Computed values

Rb2InBiBr4Cl2 in P1 | PBEsol+D3 (remark: doubtful: it includes the strain energy of another functional's geometry) | energy of mixing ΔE_mix (reference states: Rb2InBiCl6 and Rb2InBiBr6, both in space group R3): -1.790 meV/atom